Computed values

Compound & Case & Functional & Remark & C 1s BE (vs. E$_{vac}$ of the adsorbate-free surface, one-point calibration to experiment) [eV] \\
\hline
hydroxyl-terminated α-Al$_{2}$O$_{3}$(0001) at a bridging OH coverage of 15.3 nm⁻² & C atom (in a molecule with no bond to the surface; bonded to H, C and 2 Co) of intact adsorbed dicobalt hexacarbonyl tert-butylacetylene, coverage = 0.73/nm2 & r2SCAN ΔSCF on r2SCAN+rVV10 geometries & its lab check passed, but had no case like this & 288.97 \\
silanol-terminated SiO$_{2}$ (α-cristobalite, (101) face) with 4.9 single ≡Si–OH sites per nm² & C atom (in C10H16, which has no bond to the surface; bonded to 3 H and C; one of 5 alike) of reacted Sr(C5Me5)2 (split into C10H15Sr (on O) and C10H16 (with H from the slab, with no bond to the surface)), coverage = 0.61/nm2 & HSE06 ΔSCF on r2SCAN+rVV10 geometries & its lab check passed, but had no case like this; other products may be lower & 290.29 \\